Q: What does PET-MAD-S 1.6 (machine-learned potential) give for a neutral hafnium vacancy (site 2 of 3) in CHf5N4 (Immm) (30-atom cell, from the pure elements)?
A: The formation energy is 3.26 eV.

Task: estimate the LDA result for neutral silicon on the platinum site in BaPtSi (P2_13) (24-atom cell, from the pure elements) (remark: doubtful: it includes the strain energy of another functional's geometry).
Answer: formation energy 1.87 eV

Q: What does PET-MAD-S 1.6 (machine-learned potential) give for a neutral C vacancy in Ti2InC (P63/mmc) (32-atom cell, from the pure elements)?
A: The formation energy is 3.58 eV.

Q: What does PBEsol give for a neutral Ti-on-Al antisite (next to 4 Al, 4 Co and 4 Ta) in TiTaCo3Al3 (P-4m2) (32-atom cell, from the pure elements)?
A: The formation energy is 0.28 eV.

Task: estimate the PBEsol result for neutral titanium on the zirconium site in N3Ti2Zr (I4/mmm) (30-atom cell, from the pure elements).
Answer: formation energy -0.15 eV

Task: estimate the PBEsol result for a neutral magnesium vacancy in Al2Mg (P-3m1) (24-atom cell, Al-rich).
Answer: formation energy 0.83 eV

Q: What does PBEsol give for a neutral carbon vacancy (site 1 of 2) in CSn (P6_3mc) (32-atom cell, Sn-rich)?
A: The formation energy is 1.91 eV.

Q: What does r2SCAN+SOC give for a neutral cesium vacancy in AgCsF3 (I4/mcm) (30-atom cell, from the pure elements) (remark: doubtful: it includes the strain energy of another functional's geometry)?
A: The formation energy is 5.47 eV.

Q: What does SevenNet-l3i5+D3(BJ) (machine-learned potential) give for neutral sulfur on the selenium site in SSeZr (P3m1) (27-atom cell, from the pure elements)?
A: The formation energy is -0.42 eV.

Q: What does r2SCAN give for a neutral tin self-interstitial in CdSnTe2 (R-3m) (28-atom cell, from the pure elements) (remark: doubtful: it includes the strain energy of another functional's geometry)?
A: The formation energy is 2.48 eV.

Task: estimate the MACE-MPA-0 (machine-learned potential) result for a neutral Ga vacancy in YGa3 (P63/mmc) (24-atom cell, Ga-rich).
Answer: formation energy 1.00 eV

Task: estimate the TPSS result for the neutral lithium interstitial in ordered In0.5Al0.5N (P3m1) (under +1.5% of biaxial strain in the (0001) plane (on the ordered crystal's own axes), 36-atom cell, from the pure elements) (remark: doubtful: it includes the strain energy of another functional's geometry).
Answer: formation energy 0.77 eV